Computed values

Compound; System; Theory; Remark; Base-10 logarithm of the reaction rate in s⁻¹ per unoccupied site, starting from the gaseous reactant at 1 Torr and 25 °C; Base-10 logarithm of the reaction rate in s⁻¹ per unoccupied site, starting from the gaseous reactant at 1 Torr and 250 °C; Base-10 logarithm of the reaction rate in s⁻¹ per unoccupied site, starting from the gaseous reactant at 1 Torr and 600 °C; log10 of the rate constant in s⁻¹ for reaction from the adsorbed state at 25 °C; log10 of the rate constant in s⁻¹ for reaction from the adsorbed state at 250 °C; log10 of the rate constant in s⁻¹ for reaction from the adsorbed state at 600 °C
geminal-silanol-terminated α-quartz SiO₂(0001) (9.7 OH nm⁻²); etch step (*O)2SiF(OH) + HF(g) → (*O)2SiF2 + H2O(g) (HF replacing OH), 1.44 nm² cell; transition-state theory on HSE06-D3(BJ)//r²SCAN+rVV10 with a CCSD(T) cluster correction; r2SCAN+rVV10 missed its lab check on barriers; -10.1; -4.9; -2.1; -7.2; 1.1; 5.5